Calculated properties

4H-SiC (P63mc, No. 186), B_C–Be_Si pair, 4H polytype, charge 0, spin 1/2, on the hexagonal site of Si and the quasi-cubic site of C, about Cs symmetry, nucleus: Si with 3 C at 1.87 to 1.90 Å and 1 B at 1.96 Å, 1.96 Å from the atom with the most spin, mean of 2 alike | PBEsol on HSE06 geometries (remark: this charge is never the stable one; probably depends on the cell's size; the isotropic part lacks core polarization) | isotropic ²⁹Si hyperfine coupling a: -4.64 MHz | axial ²⁹Si hyperfine coupling b (A∥ = a + 2b): -5.28 MHz
Si, In_Si–Co_i pair, charge 0, spin 1, about C3v symmetry, nucleus: Si with 4 Si at 2.35 to 2.36 Å, 4.52 Å from the atom with the most spin, mean of 3 alike | PBEsol on HSE06 geometries (remark: the isotropic part lacks core polarization) | isotropic ²⁹Si hyperfine coupling a: -3.60 MHz | axial ²⁹Si hyperfine coupling b (A∥ = a + 2b): -0.60 MHz